First-principles data

| compound | space group | method | volume [Å³ per atom] |
|---|---|---|---|
| Nb2 Ta1 Te5 | C222_1 | r²SCAN+rVV10 | 26 |